Compound & Space group & System & Theory & Vacuum work function [eV] \\
\hline
W$_{3}$MnB$_{4}$ & Pmm2, #25 & (100)-oriented surface, WMnB$_{2}$-terminated, with W$_{2}$B$_{2}$ beneath & r2SCAN & 4.43 \\
YIr$_{6}$Ge$_{3}$Si & P$\bar{6}$m2, #187 & (0001)-oriented surface, YIr$_{3}$Si-terminated, with Ir$_{3}$Ge$_{3}$ beneath & r2SCAN & 4.49 \\